Computed values

crystal & case & method & remark & result \\
\hline
AlMe2Cl adsorbed on Ge(110), with one H on each top Ge atom & coverage 0.74 per nm², intact & HSE06-D3//r2SCAN+rVV10 & not checked against measurements & adsorption energy (against half a free [AlMe2Cl]2 molecule) 0.04 eV \\
bare GaN(000$\bar{1}$)-2×2 surface with Ga adatoms & reaction AlCH3(g) → AlCH3* (adsorption of a growth species), in-plane supercell area 1.05 nm² & r2SCAN+rVV10 & not checked against measurements; a bond of the slab itself opens & adsorption energy (negative if bound) -5.32 eV \\
AlMe3 adsorbed on dried amorphous SiO2, with strained, exposed Si and 1.4 free OH per nm² & not dissociated, surface concentration 0.69E14 cm-2 & rev-vdW-DF2//r2SCAN+rVV10 & the same calculation in r2SCAN+rVV10 missed its lab check; partly dissociated, with a bond stretched by over 18%; one small patch, and a learned potential made the glass; the surface is metastable, as it has a lower form; at best metastable, as a reacted form is lower in r2SCAN+rVV10 & adsorption energy (against half a free Al2Me6 molecule) -0.90 eV \\
bare AlN(000$\bar{1}$)-2×2 surface with Al adatoms & reaction GaCH3(g) → GaCH3* (adsorption of a growth species), in-plane supercell area 1.00 nm² & r2SCAN+rVV10 & not checked against measurements & adsorption energy (negative if bound) -2.61 eV \\
atomic H on the Sc-terminated ScSi(010) surface & axes c < a < b, 1.7 H atoms/nm², most stable site & RPBE on rescaled rev-vdW-DF2 geometries & the same calculation in rev-vdW-DF2 missed its lab check on pure metals & adsorption energy (H taken from gaseous ½ H2, negative if exothermic) -0.23 eV \\
Cl/IrAl(110) (Al–Ir-terminated surface) & chlorine coverage of 2.0 nm⁻², most stable position & r2SCAN+rVV10 on rescaled rev-vdW-DF2 geometries & the same calculation in rev-vdW-DF2 missed its lab check on pure metals & adsorption energy (Cl taken from gaseous HCl minus ½ H2, negative if exothermic) -0.99 eV \\
AlMe2Cl adsorbed on hydroxylated α-Al2O3(0001), with 5.1 terminal OH and 5.1 bridging OH per nm² & coverage 0.73 per nm², intact & rev-vdW-DF2//r2SCAN+rVV10 & not checked against measurements & adsorption energy (against half a free [AlMe2Cl]2 molecule) -1.00 eV \\
AlMe2Cl adsorbed on fluorinated bixbyite In2O3(111), with 3.4 bridging F per nm² & not dissociated, surface concentration 0.56E14 cm-2 & rev-vdW-DF2//r2SCAN+rVV10 & not checked against measurements; at best metastable, as a reacted form is lower in r2SCAN+rVV10 & adsorption energy (against half a free [AlMe2Cl]2 molecule) -1.39 eV \\
AlCl3 adsorbate on non-crystalline HfO2 with an areal density of 6.7 OH groups per nm² & coverage 0.84 per nm², intact & HSE06-D3//r2SCAN+rVV10 & not checked against measurements; one small patch, and a learned potential made the glass; a bond of the surface opens & adsorption energy (against half a free Al2Cl6 molecule) -2.42 eV \\
atomic B on the Si-terminated tetragonal MoSi2(112) surface & 1.2 B atoms/nm², most stable site & BEEF-vdW on rescaled rev-vdW-DF2 geometries & the same calculation in rev-vdW-DF2 missed its lab check on pure metals & adsorption energy (B taken from gaseous BH3 minus 3/2 H2, negative if exothermic) 0.25 eV \\
AlMe3 adsorbed on bare Ta(110) & coverage 0.81 per nm², intact & r2SCAN+rVV10 & this method missed its lab check; at best metastable, as a reacted form is lower in r2SCAN+rVV10 & adsorption energy (against half a free Al2Me6 molecule) -1.58 eV \\
BH$_{3}$ on Si(100)-(2×1) where every dimer carries one OH on one atom and one H on the other, the OH always on the same side of the row & not dissociated, surface concentration 0.85E14 cm-2 & rev-vdW-DF2//r2SCAN+rVV10 & not checked against measurements & adsorption energy (against half a free B2H6 molecule) -0.11 eV \\
bare GaAs(111)B-(2×2) & reaction As2(g) → As2* (adsorption of a growth species), in-plane supercell area 1.66 nm² & rev-vdW-DF2//r2SCAN+rVV10 & not checked against measurements; a bond of the slab itself opens & adsorption energy (negative if bound) -0.92 eV \\
AlMe3 adsorbed on InP(100)-(2×2), ending in P dimers with one H each & not dissociated, surface concentration 0.72E14 cm-2 & rev-vdW-DF2//r2SCAN+rVV10 & not checked against measurements; at best metastable, as a reacted form is lower in r2SCAN+rVV10 & adsorption energy (against half a free Al2Me6 molecule) -0.53 eV \\
BH$_{3}$ adsorbate on the clean (110) surface of molybdenum & not dissociated, surface concentration 0.89E14 cm-2 & RPBE & the same calculation in r2SCAN+rVV10 missed its lab check & adsorption energy (against half a free B2H6 molecule) -1.51 eV \\
AlMe2Cl adsorbed on a free monolayer of h-BN & coverage 0.74 per nm², intact & ωB97M-V//r2SCAN+rVV10 & not checked against measurements & adsorption energy (against half a free [AlMe2Cl]2 molecule) -0.01 eV \\
AlCl3 adsorbed on β-Si3N4(0001) with 6.0 NH2 and 6.0 NH per nm² & coverage 0.67 per nm², intact & r2SCAN+rVV10 & not checked against measurements & adsorption energy (against half a free Al2Cl6 molecule) -1.68 eV \\
atomic C on the Al-terminated RuAl(100) surface & 1.4 C atoms/nm², most stable site & BEEF-vdW on rescaled rev-vdW-DF2 geometries & the same calculation in rev-vdW-DF2 missed its lab check on pure metals & adsorption energy (C taken from gaseous CH4 minus 2 H2, negative if exothermic) 2.50 eV \\
adsorbed F atom on the Pd(100) surface & fluorine coverage of 1.6 nm⁻², most stable position & BEEF-vdW on rescaled rev-vdW-DF2 geometries & the same calculation in rev-vdW-DF2 missed its lab check on pure metals & adsorption energy (F taken from gaseous HF minus ½ H2, negative if exothermic) 0.28 eV \\
atomic F on the Si-terminated CoSi2(111) surface & 2.0 F atoms/nm², most stable site & RPBE on rescaled rev-vdW-DF2 geometries & the same calculation in rev-vdW-DF2 missed its lab check on pure metals; the thin clean slab is slightly more stable with its upper planes slid & adsorption energy (F taken from gaseous HF minus ½ H2, negative if exothermic) -1.00 eV \\
AlMe3 adsorbed on zinc-blende ZnS(110), with one H2S for each top Zn, a third of them split into SH and H & not dissociated, surface concentration 0.82E14 cm-2 & HSE06-D3//r2SCAN+rVV10 & not checked against measurements & adsorption energy (against half a free Al2Me6 molecule) -0.53 eV \\
one H2O molecule on free-standing monolayer 1H-WS2 with two S vacancies, one in each face and as close as they can be & - & rev-vdW-DF2 on r2SCAN+rVV10 geometries & r2SCAN+rVV10 missed its lab check on the few such cases measured; the molecule can also react with the sheet & adsorption energy (in its physisorption well, negative if bound) -0.204 eV \\
clean GaP(001)-2×4 with mixed dimers & reaction GaCl(g) → GaCl* (adsorption of a growth species), A$_{cell}$ = 2.36 nm² & r2SCAN+rVV10 & not checked against measurements; a bond of the slab itself opens & adsorption energy (negative if bound) -1.39 eV \\
AlMe3 adsorbed on Si0.5Ge0.5(100)-(2×1), with one H on each dimer atom & coverage 0.82 per nm², intact & ωB97M-V//r2SCAN+rVV10 & not checked against measurements; one random arrangement of the alloy; at best metastable, as a reacted form is lower in r2SCAN+rVV10 & adsorption energy (against half a free Al2Me6 molecule) -0.12 eV \\
AlMe3 adsorbed on amorphous Ta2O5 with 4.7 OH per nm² & not dissociated, surface concentration 0.79E14 cm-2 & r2SCAN+rVV10 & not checked against measurements; one small patch, and a learned potential made the glass; the surface is metastable, as it has a lower form & adsorption energy (against half a free Al2Me6 molecule) -1.23 eV \\
N-adatom 2×2 surface of InN(0001), covered with H & reaction GaCl(g) → GaCl* (adsorption of a growth species), in-plane supercell area 1.30 nm² & rev-vdW-DF2//r2SCAN+rVV10 & not checked against measurements; a bond of the slab itself opens & adsorption energy (negative if bound) -1.41 eV \\
atomic P on the Ni/Si-terminated NiSi(010) surface & axes b < a < c, 1.7 P atoms/nm², most stable site & r2SCAN+rVV10 on rescaled rev-vdW-DF2 geometries & the same calculation in rev-vdW-DF2 missed its lab check on pure metals & adsorption energy (P taken from gaseous PH3 minus 3/2 H2, negative if exothermic) -1.47 eV \\
atomic H on the stepped Ru(10-15) surface & hydrogen coverage of 1.0 nm⁻², most stable position & rev-vdW-DF2 & this method missed its lab check on pure metals & adsorption energy (H taken from gaseous ½ H2, negative if exothermic) -0.66 eV \\
AlCl3 adsorbed on the bare (100) facet of Ni & coverage 1.04 per nm², intact & rev-vdW-DF2 & the same calculation in r2SCAN+rVV10 missed its lab check; at best metastable, as a reacted form is lower in r2SCAN+rVV10 & adsorption energy (against half a free Al2Cl6 molecule) -1.54 eV \\
BH$_{3}$ adsorbate on a hydroxylated TiO$_{2}$(001) anatase surface with a terminal OH coverage of 4.7 per nm² & not dissociated, surface concentration 0.78E14 cm-2 & HSE06-D3//r2SCAN+rVV10 & not checked against measurements; the real surface's reconstruction is left out; at best metastable, as a reacted form is lower in r2SCAN+rVV10 & adsorption energy (against half a free B2H6 molecule) -0.25 eV \\
atomic B on the Si-terminated C54-TiSi2(111) surface & axes a < b < c, 1.5 B atoms/nm², most stable site & r2SCAN+rVV10 on rescaled rev-vdW-DF2 geometries & the same calculation in rev-vdW-DF2 missed its lab check on pure metals; the clean surface is partly reconstructed & adsorption energy (B taken from gaseous BH3 minus 3/2 H2, negative if exothermic) -0.61 eV \\
AlMe2Cl adsorbed on diamond(111), with one H on each top C atom & not dissociated, surface concentration 1.14E14 cm-2 & ωB97M-V//r2SCAN+rVV10 & not checked against measurements & adsorption energy (against half a free [AlMe2Cl]2 molecule) 0.15 eV \\